DFT results

Compound, System, Theory, Volume per atom [Å^3/atom]
wurtzite aluminum phosphide, at 6 GPa, PBEsol, 19.2